Q: What does DFT (r2SCAN) give for germanium impurity at the (10-13)[1-210] symmetric tilt boundary in hexagonal close-packed ruthenium (most favorable segregation site, 1 solute per 0.67 nm²)?
A: The shortest Ge-Ru distance from the solute is 2.49 Å, the Bader charge of the Ge solute is 0.16 e and the Voronoi volume of the Ge solute is 14.3 Å³.